Computed values

At the r2SCAN level, In and W on each other's sites in In2W3O12 (Pbcn) (charge: 0) shows an energy to exchange two nearby atoms of 4.66 eV.
At the r2SCAN+rVV10 level, the TbKCs₂Cl₆(100) surface (Fm3̄m) (terminated by half a plane of Cs over Cl) (remark: 4f levels left out) shows an empty surface states below conduction bottom of 0.18 eV and a tensile surface stress averaged over directions of -0.1 N/m.
At the r2SCAN level, the Hf₃Y₄O₁₂(112) surface (P1̄) (terminated by O over O and 4 O, from the bulk band edges) shows an ionization potential of 6.65 eV.
According to r2SCAN+rVV10 with HSE06 band edges, a zinc-on-thulium antisite in ZnTmCsSe₃ (Cmcm) has a unpaired electrons outside 4f shells (charge +1) of 0.00, a unpaired electrons outside 4f shells (charge 0) of 1 and a unpaired electrons outside 4f shells (charge -1) of 0.00.
At the HSE06 level, the SnCu₂BaSe₄(010) surface (Ama2) (terminated by Se over Sn, from the bulk band edges) shows an electron affinity of 4.26 eV.
According to r2SCAN, the InFe₂CuSe₄(001) surface (I4̄2m) (terminated by half a plane of Fe over 2 Se) has an outer atoms move out from slab middle (Fe) of -2.52 Å.
At the r2SCAN level, the Au₂La₅(100) surface (C2/c) (terminated by La over Au) shows a work function of 2.50 eV.
According to r2SCAN with HSE06 band edges, Te on Bi's site in half-Heusler ScNiBi (F-43m) (in the growth that favours it most) has a formation energy with Fermi level at valence band top (charge +1) of 0.21 eV and a formation energy with Fermi level at valence band top (charge 0) of 0.45 eV.
According to r2SCAN, a missing indium atom paired with a nitrogen atom occupying an oxygen lattice site in ZnGaInO₄ (P2/m) (an ordered alloy) (remark: N_O–v_In(+4) may not be converged) has a metastable transition level above valence band (+4/+3) of 0.28 eV.
According to HSE06, a vacancy of Si next to interstitial F in zinc-blende SiGe (F-43m) (an ordered alloy) (remark: v_Si–F_i(-1) can rearrange into a lower defect; v_Si–F_i(-2) can rearrange into a lower defect) has a transition level above valence band (-1/-2) of 1.03 eV and a transition level below conduction band (-1/-2) of 0.07 eV.
According to r2SCAN+rVV10, the (11-1) surface of C14H8AgN5 (C2/c) (ending in 2 H over 2 C) has a tensile surface stress averaged over directions of 0.2 N/m.
According to r2SCAN with HSE06 band edges, a magnesium-on-mercury antisite in HgMg₂S₃ (Fdd2) has a transition level above valence band (+1/0) of 0.10 eV and a transition level below conduction band (+1/0) of 2.65 eV.
According to HSE06, the ZnCdS₂(001) surface (I4̄2d) (terminated by Cd (out of CdZn) over 2 S, from the bulk band edges) has an ionization potential of 6.03 eV.
At the HSE06 level, the (010) surface of Sr2ZnHfS5 (Cmc21) (ending in half a plane of S over Zn, S, Sr, Sr, S, S and Hf, from the bulk band edges) shows an electron affinity of 4.94 eV.
According to r2SCAN, the Ga₆Y(201) surface (P4/nbm) (terminated by Ga over Ga and YGa₂) has a surface energy of 0.76 J/m2.
At the r2SCAN level, the (112) surface of IrAl4Ge (I41/amd) (ending in Al over Al and IrGe) shows a work function of 4.37 eV.
At the DD-RSH-CAM level, interstitial Nb in NbSbO4 (Pna21) shows a transition level above valence band (+5/+4) of 2.90 eV, a transition level below conduction band (+5/+4) of 1.40 eV, a transition level above valence band (+4/0) of 3.05 eV, a transition level below conduction band (+4/0) of 1.25 eV, a transition level above valence band (0/-1) of 3.52 eV and a transition level below conduction band (0/-1) of 0.77 eV.
At the HSE06 level, the In₂AgAsS₂(100) surface (I4̄m2) (terminated by In2AgAsS2 over In2AgAsS2, from the bulk band edges) shows an ionization potential of 5.70 eV.
At the r2SCAN+rVV10 with HSE06 band edges level, a fluorine atom occupying a sulfur lattice site in BiAc₂Rb₃S₆ (C2/m) (site 8j at 0.23 0.34 0.71, in the growth that favours it most) shows a formation energy with Fermi level at valence band top (charge +1) of -0.78 eV, a formation energy with Fermi level at valence band top (charge 0) of 1.68 eV and a formation energy with Fermi level at valence band top (charge -1) of 4.18 eV.
According to r2SCAN+rVV10 with HSE06 band edges, Mg on Bi's site in Bi(HSeO3)(SeO3) (Cc) (in the growth that favours it most) (remark: further charges may be stable) has a formation energy with Fermi level at valence band top (charge +1) of 2.04 eV, a formation energy with Fermi level at valence band top (charge 0) of 1.74 eV and a formation energy with Fermi level at valence band top (charge -1) of 2.88 eV.
At the r2SCAN with HSE06 band edges level, a tungsten-on-calcium antisite in WCaSr₂O₆ (P2₁/c) shows a unpaired electrons (charge +4) of 0.00, a unpaired electrons (charge +3) of 1, a unpaired electrons (charge +1) of 3 and a unpaired electrons (charge 0) of 2.
According to r2SCAN with HSE06 band edges, N on O's site in Ca2Al2O5 (Ima2) (site 8c at 0.14 0.06 0.48) (remark: further charges may be stable) has a unpaired electrons (charge +2) of 1, a unpaired electrons (charge 0) of 1 and a unpaired electrons (charge -1) of 0.00.
At the r2SCAN+rVV10 with HSE06 band edges level, a nickel atom occupying a gold lattice site in Au₂O₇Se₂ (Pba2) shows a transition level above valence band (0/-1) of 1.91 eV and a transition level below conduction band (0/-1) of 1.09 eV.
According to r2SCAN, the In₃PtIrTi₃(112̄0) surface (P6̄) (terminated by IrPt over Ti and, on the other side, terminated by 2 In over In) has a mean surface energy of 1.60 J/m² and a mean tensile surface stress averaged over directions of 2.4 N/m.
According to HSE06, Mn on Ga's site next to P on N's site in wurtzite GaN (P63mc) has a transition level above valence band (+2/+1) of 0.43 eV, a transition level below conduction band (+2/+1) of 2.77 eV, a transition level above valence band (+1/0) of 1.07 eV, a transition level below conduction band (+1/0) of 2.12 eV, a transition level above valence band (0/-1) of 2.32 eV and a transition level below conduction band (0/-1) of 0.88 eV.
At the r2SCAN level, the Cr₂N(101̄0) surface (P3̄1m) (terminated by half a plane of Cr₂N over Cr₂N and Cr₂N) shows a moment within spheres of topmost atoms (Cr) of 2.32 μB.
According to r2SCAN with HSE06 band edges, a missing nitrogen atom in BaSi₇N₁₀ (Pc) (site 2a at 0.22 0.16 0.34) (remark: further charges may be stable) has a unpaired electrons (charge -3) of 0.00.
At the r2SCAN+rVV10 level, the chalcopyrite AlCuTe₂(110) surface (terminated by AlCuTe2 over AlCuTe2) shows an outer atoms move out from slab middle (Al) of -0.75 Å and an outer atoms move out from slab middle (Cu) of -0.61 Å.
At the r2SCAN with HSE06 band edges level, a lithium atom occupying a strontium lattice site in NbSr₂N₃ (C2/c) (site 8f at 0.24 0.2 0.86, in the growth that favours it most) shows a formation energy with Fermi level in mid gap of 1.24 eV.
According to r2SCAN, V migration by the interstitial mechanism in MgO (Fm-3m) (rock-salt, charge +3, unpaired electrons: 2) (remark: In r2SCAN a form with the displaced host atom further from the guest, or the host further rearranged, lies up to 0.7 eV below the lowest compact form) has a migration barrier (in all three dimensions) of 0.75 eV.
At the r2SCAN with HSE06 band edges level, a niobium atom occupying a titanium lattice site in Ruddlesden-Popper TiSr₂O₄ (I4/mmm) shows a transition level above valence band (+1/0) of 3.52 eV and a transition level below conduction band (+1/0) of 0.00 eV.
At the r2SCAN+rVV10 with HSE06 band edges level, a cobalt atom occupying an aluminum lattice site in AlTbSr₂Se₅ (Cmc2₁) (in the growth that favours it most) shows a formation energy with Fermi level in mid gap of 0.28 eV.